Computed values

NbCdGa2 (P4/mmm, No. 123) by PET-OMat-S (machine-learned potential) (remark: without LO-TO splitting) => highest optical phonon frequency at Γ 201 cm⁻¹
MgY2SnO6 (R-3, No. 148) by DFT (PBEsol) => lowest zone-centre optic mode frequency (negative when imaginary) 149.4 cm⁻¹, relative permittivity εr (electronic contribution, averaged over directions) 4.111, n∞ (orientational average) 2.028, birefringence Δn (ne − no) -0.025